* elementary step Ru(PF2)2(PF3)* + * → Ru(PF2)2* + PF3* on Ru(0001): harmonic transition-state theory on RPBE//rev-vdW-DF2 (remark: a ligand is bound by another atom than usual) log10 of the forward rate coefficient in s⁻¹ at 200 °C 8.3, log10 of the forward rate coefficient in s⁻¹ at 300 °C 9.2, log10 of the forward rate coefficient in s⁻¹ at 400 °C 9.7
* elementary step CHCHCHCHCHCH* + * → CHCHCHCH* + C2H2* on Mo(110): harmonic transition-state theory on RPBE//rev-vdW-DF2 log10 of the forward rate coefficient in s⁻¹ at 200 °C 8.0, log10 of the forward rate coefficient in s⁻¹ at 300 °C 8.9, log10 of the forward rate coefficient in s⁻¹ at 400 °C 9.5, log10 of the reverse rate constant in s⁻¹ at 300 °C, per site at unit coverages -1.4